compound	case	theory	remark	result
non-crystalline In–Ga–Zn oxide with [In]:[Ga]:[Zn] = 2:2:1	O atom (bonded to 2 In and 1 Ga; 3.47 Å from the defect) at interstitial H (charge -1; as H on metal; nearest metals In at 1.7 Å, In at 3.1 Å, In at 3.2 Å, Ga at 3.4 Å and Ga at 3.5 Å)	DFT-r2SCAN	such values missed their lab check; a learned potential made the glass; usually not the lowest form at this charge; includes a lasting rearrangement of the glass	¹⁷O QCC (C_Q) 5.24 MHz; EFG asymmetry parameter η 0.67
2H-AlN	Y_Al–H_i pair, in its lowest form at each charge	DFT-HSE06	not checked against measurements	relaxation volume (charge state +1, electron reservoir at the VBM) 14.0 Å³; ΔV_rel (q = +1, EF = EC) 21.0 Å³; formation energy shift per percent of tensile biaxial (001) strain, q = +1, at EF = EV -221 meV/%; dE_f/dε for uniaxial stress ∥ [100] (ε > 0 in tension, q = +1, EF = E_VBM, min. over orientations) -80 meV/%; maximum strain derivative of the defect formation energy over orientations, uniaxial tension along [100], charge state +1, Fermi level at the VBM -75 meV/%